First-principles data

| compound | space group | case | functional | remark | formation enthalpy [eV] |
|---|---|---|---|---|---|
| Ba2ZrSnO6 | P4/mmm | neutral O vacancy (next to 2 Zr), relative to the pure elements, supercell of 30 atoms | SCAN | doubtful: it includes the strain energy of another functional's geometry | 7.22 |
| ordered In0.5Ga0.5S | R3m | neutral Ga vacancy, relative to the pure elements, supercell of 28 atoms | PBE+D3(BJ) | - | 2.42 |
| RbBe2BO3F2 | R32 | neutral Be vacancy, relative to the pure elements, supercell of 36 atoms | r2SCAN+D3(BJ) | - | 10.95 |
| InScO3 | R32 | neutral Sc-on-In antisite, 40-atom cell, from the pure elements | PET-OMat-S (machine-learned potential) | - | -4.93 |
| ordered RuGe0.25Si0.75 | R3 | neutral Ru vacancy (next to 1 Ge, 6 Ru and 6 Si), relative to the pure elements, supercell of 32 atoms | PBEsol | - | 1.57 |
| WMo3S3Se5 | P3m1 | neutral S vacancy (site 3 of 3), 36-atom cell, from the pure elements | LDA | doubtful: it includes the strain energy of another functional's geometry | 3.51 |
| CsCl-type CsBr | - | neutral Li at an interstitial site, supercell size: 32 atoms, chemical potential limit: Br-rich | PBE | doubtful: it includes the strain energy of another functional's geometry | 2.55 |
| cubic BSb | - | neutral Sb vacancy, supercell size: 32 atoms, chemical potential limit: B-rich | r2SCAN | - | 6.13 |
| TaMoS3Se | P3m1 | neutral Mo vacancy, relative to the pure elements, supercell of 24 atoms | SevenNet-0 (machine-learned potential) | doubtful: it includes the strain energy of another functional's geometry | 5.36 |
| ordered Ga0.25Al0.75N | P3m1 | neutral interstitial Al, relative to the pure elements, supercell of 32 atoms | PBEsol | - | 7.39 |
| CdZnSSe | P3m1 | neutral Se on the S site, -1.5% biaxial strain in the (0001) plane of the ordered structure, 36-atom supercell, referenced to the pure elements | PBE | doubtful: it includes the strain energy of another functional's geometry | 0.35 |
| ordered AlP0.75As0.25 | Cm | neutral interstitial As, relative to the pure elements, supercell of 48 atoms | r2SCAN | - | 3.95 |